| formula | case | functional | remark | result |
|---|---|---|---|---|
| (2×1)-reconstructed Si(100) surface with one NH$_2$/H pair on every dimer and all NH$_2$ on the same side of the row | etch step (*Si)2(*SiH)Si(NH2) + H2O(g) + H2O(g) → (*Si)2(*SiH)Si(OH) + H2O(g) + NH3(g) (H2O replacing NH2, with a second H2O as the proton's relay), simulation cell of 1.18 nm² | r2SCAN+rVV10 | this method missed its lab check on barriers | activation energy E$_a$ with respect to the adsorbed reactant state 0.90 eV; energy of the transition state with respect to the infinitely separated reactants -0.26 eV; reverse activation barrier with respect to the adsorbed final state 0.86 eV |
| Ge(110) surface with all other surface sites capped by H | reaction SiH3Cl(g) → SiH2Cl* + H* (dissociative adsorption) at two bonded surface atoms (bare Ge and bare Ge), A = 1.36 nm² per surface cell | rev-vdW-DF2//r2SCAN+rVV10 | r2SCAN+rVV10 missed its lab check on barriers | energy barrier measured from the adsorbed state 0.75 eV; E$_{TS}$ − E(separated reactants) 0.46 eV; energy barrier of the reverse step 1.72 eV; E$_a$,overall (largest energy increase from any state to a later one) 0.75 eV |
| Re(0001) with 8.6×10¹⁴ cm⁻² F adsorbed on the terrace | etch step *ReF3 + *F → ReF4(g) (the Re is an adatom, and takes F from the terrace), surface area of 1.05 nm² per cell | r2SCAN+rVV10 | not checked against measurements | activation energy 0.46 eV; reverse barrier height referenced to the adsorbed products 0.63 eV |
| OCH$_3$-terminated α-cristobalite SiO$_2$(101) (4.9 OCH$_3$/nm²) | reaction OMe* + SiMe3(NMe2) → NMe2* + SiMe3(OMe) (SiMe3(NMe2) = (dimethylamino)trimethylsilane), A = 1.63 nm² per cell | rev-vdW-DF2//r2SCAN+rVV10 | r2SCAN+rVV10 missed its lab check on barriers; a lower, reacted state exists | reaction barrier from the adsorbed state 1.84 eV |